Calculated properties

Within LAK on r²SCAN geometries, an O atom (bonded to 1 In and 2 Ga at 1.86 to 2.10 Å) in amorphous InGaZnO4 (cooled at 3 K/ps) (defect-free, quenched sample 7) (remark: such values missed their lab check; a learned potential made the glass) is found to have an oxygen-17 quadrupolar coupling C_Q of 4.48 MHz.